DFT (PBEsol) run on NiGeO₃ (R3̄, #148), R3̄ configuration, 25% heteroatomic pairs finished: maximum local spin moment = 1.568 μB
HSE06 hybrid DFT run on MnTe (I-4m2) finished: maximum local spin moment = 4.587 μB [experiment: MnTe (NiAs type, P63/mmc): ordered moment 5 μB (for Mn)]
DFT (PBE) run on W6Mn11C5 (C2/m) finished: maximum local spin moment = 1.590 μB
WC run on barium iron tantalate (Fm3̄m, #225), spiral magnetic structure, 120° turn angle finished: maximum local spin moment = 3.945 μB, energy referenced to the calculation started from parallel spins = -21.78 meV per Fe atom